{"compound": "Sc4Te3Se", "space_group": "Fm-3m", "method": "WC", "remark": "doubtful: it includes the strain energy of another functional's geometry", "E_form [eV/atom]": -1.3}
{"compound": "C7H5IO2", "space_group": "P21", "system": "at 4.5 GPa", "method": "vdW-DF", "remark": "doubtful", "m_e* [m_e]": 2.10}
{"compound": "SmAsO4 (samarium(III) arsenate)", "space_group": "I4_1/a", "system": "+0.8% biaxial strain in the (001) plane", "method": "DFT (PBEsol)", "out-of-plane strain ε_⊥ for the (001) orientation [%]": -0.720}
{"compound": "NiBaGe2", "space_group": "Cmcm", "system": "on the lattice of CaNiGe2", "method": "DFT (PBEsol)", "computed energy gap [eV]": 0.0}